Simulation summary

With PBE, we obtain for CuPt-type InGaAs₂ a structural energy difference relative to the P3m1 form of -10.49 meV atom⁻¹.

Calculations on moissanite-6H (carborundum) (starting from P63mc structure 1) with rev-vdW-DF2 yield a structural energy difference relative to the P3m1 form of -793.2 meV atom⁻¹.